1. YScPt2Ga4 (Amm2): DFT-r2SCAN principal component of the electric field gradient at the yttrium site -6.26 ×10²¹ V/m², quadrupole asymmetry parameter for yttrium 0.93, principal component of the electric field gradient at the scandium site -2.51 ×10²¹ V/m², quadrupole asymmetry parameter for scandium 0.88, absolute value of the nuclear quadrupole coupling constant of scandium 13.4 MHz, highest Sc NQR frequency 2.63 MHz
2. ZnVCl4 (P2/m): r²SCAN+U+rVV10 principal component of the electric field gradient at the zinc site 0.51 ×10²¹ V/m², quadrupole asymmetry parameter for zinc 0.08, absolute value of the nuclear quadrupole coupling constant of zinc 1.50 MHz, highest Zn NQR frequency 0.450 MHz, principal component of the electric field gradient at the vanadium site -0.32 ×10²¹ V/m², quadrupole asymmetry parameter for vanadium 0.17